Simulation summary

PBEsol on HSE06 geometries run on amorphous SiO2 on β-Ga2O3(010), model's 40 Si atoms bonded to four O in the amorphous SiO2 in a stack (remark: atoms' shifts narrowly missed their lab check; one small model of the interface; the frozen core made Si's shifts 12% too large in test molecules) finished: mean initial-state Si 2p binding-energy shift (relative to the mean line inside the amorphous SiO2) = 0.10 eV, lowest initial-state Si 2p binding-energy shift (relative to the mean line inside the amorphous SiO2) = -0.77 eV, highest initial-state Si 2p binding-energy shift (relative to the mean line inside the amorphous SiO2) = 1.09 eV
r2SCAN run on HfO2 (Pca21), interstitial Si, in the lowest form on its migration path (remark: a rival form or path lies close; not checked against measurements) finished: lowest principal value of the elastic dipole (positive if it expands the crystal) (charge +4, Fermi level at the valence band top) = 9.7 eV, middle principal value of the elastic dipole (positive if it expands the crystal) (charge +4, Fermi level at the valence band top) = 19.3 eV, highest principal value of the elastic dipole (positive if it expands the crystal) (charge +4, Fermi level at the valence band top) = 44.9 eV
HSE06 on r2SCAN+rVV10 geometries run on 180° wall between polar domains on the (11-20) plane of wurtzite Al0.583Mg0.208Ti0.208N, armchair IDB, one randomly generated alloy supercell, N = 240 sites (remark: not checked against measurements) finished: wall energy = 214 mJ/m², mean barrier for the wall to move one step, held flat = 202 mJ/m²
PBEsol run on monoclinic (P21/c) ZrO2 with Zn on 3.12% of the cation sites and compensating vacancies on 1.56% of the O sites, stress-free, one quasi-random Zr31ZnO63 cell (remark: not checked against measurements) finished: mean optical permittivity = 5.25
rev-vdW-DF2 run on CH3C(O)O* + O* → CH2C(O)O* + OH* on Ru(10-11) (remark: this method missed its lab check) finished: activation barrier from the separately adsorbed reactants = 1.46 eV
RPBE on rescaled r2SCAN geometries run on cobalt disilicide (No. 225), free-standing (110) slab, 0.75 nm thick,, 4-atomic-layer slab, ordered N adsorption on the top side at a coverage of 5 × 10¹⁴ atoms/cm² (remark: this method missed its lab check on elements' work functions) finished: work function (mean of the top and bottom faces) = 5.05 eV
harmonic transition-state theory on rev-vdW-DF2 run on loss of one H atom from adsorbed COOH to the Pt(111) surface, leaving CO2* and H* (remark: this method missed its lab check on barriers) finished: log10 of the forward rate constant in s⁻¹ (200 °C) = 7.5, log10 of the forward rate constant in s⁻¹ (300 °C) = 8.6, log10 of the forward rate constant in s⁻¹ (400 °C) = 9.4, log10 of the backward rate constant in s⁻¹ (300 °C, per site at unit coverages) = 5.0
r2SCAN+rVV10//rev-vdW-DF2 run on surface reaction SiF2_ads → SiF_ads + F_ads on NiSi(111), Ni/Si termination (remark: the same calculation in rev-vdW-DF2 missed its lab check; the surface itself rearranges; no saddle, as the path falls straight to the products) finished: energy of the proposed path's top above the adsorbed reactant = 0.26 eV, energy of the proposed path's top relative to the gas-phase reactant = -2.30 eV
r2SCAN+rVV10 with PBEsol's Born charges and ε∞ run on rutile TiO2 with 2 Sc for Ti and 1 W for Ti in 8 formula units, lowest arrangement found, stress-free, space group Imm2, the ideal rutile cell's axes a ≤ b, single domain at 0 K and fixed strain (remark: this method missed its lab check; the cell is polar, so this may be a frozen ferroelectric's response; undoped rutile TiO2 comes out much too soft) finished: lowest principal static permittivity = 29.6, middle principal static permittivity = 97.9, highest principal static permittivity = 113
ωB97M-V//ωB97X-D3(BJ) run on gaseous ZrOBr2, name: dibromooxozirconium finished: Zr 4d share of the extra electron's orbital in the relaxed anion = 65 %, Zr 5s share of the extra electron's orbital in the relaxed anion = 31 %, root-mean-square radius of the extra electron's orbital in the relaxed anion = 1.8 Å
r2SCAN+rVV10 run on a-SiO2 with OH coverage of 4.1 nm⁻², C atom (in C8H25N4Sn; bonded to 3 H and N; one of 8 alike) of reacted Sn(NMe2)4 (turned into C8H25N4Sn (with H from the slab, on O)), surface coverage 0.69 nm⁻² (remark: one small patch, and a learned potential made the glass; the surface is metastable, as it has a lower form; other products may be lower) finished: shortest bond length C-H = 1.09 Å, longest bond length C-H = 1.10 Å, bond length C-N = 1.44 Å, height above the adsorbate-free surface's top heavy atom = 3.8 Å
LC-ωPBE-D3(BJ)/SMD//B3LYP-D4 run on Si–F bond-breaking reaction in the aqueous acid hydrolysis of Si(OH)3-F by H3O⁺, 3 extra explicit H2O, [etchant] = 1 M, associative pathway (remark: this method missed its lab check; probably too high, as the hydronium must stay beside the bond) finished: Gibbs energy barrier at 25 °C (largest rise from the reactants or any minimum reached first) = 98.3 kJ/mol, log10 of the Eyring rate per bond in s⁻¹ (25 °C, 1 mol/L of etchant) = -4.4